Computed values

We ran ωB97M-V//ωB97X-D3(BJ) on gaseous ScCl2(NEt2) (name: dichloro(diethylamido)scandium) and found that its Sc 3d character of the excess-electron orbital in the relaxed anion is 59 %, its Sc 4s character of the excess-electron orbital in the relaxed anion is 27 %, its fraction of the excess-electron orbital not spanned by the occupied free-atom shells at the anion equilibrium geometry is 14 % and its root-mean-square orbital radius r_rms of the excess electron (relaxed anion) is 1.7 Å.